First-principles data

Crystal & Functional & Remark & d$_{min}$(adatom–Cu) at the lowest-energy adsorption site [angstrom] & Height h at the preferred adsorption site, above the top atom of the clean surface [angstrom] & q$_{Bader}$ at the most stable adsorption site [e] & Adatom spin moment magnitude (Hirshfeld) at the preferred adsorption site [Bohr magnetons] \\
\hline
single Co adatom on the Cu(100) surface alloy with 25 at.% Zn in the outermost layer & r2SCAN+rVV10 & the added element's arrangement is assumed & 2.39 & 1.56 & 0.10 & 2.12 \\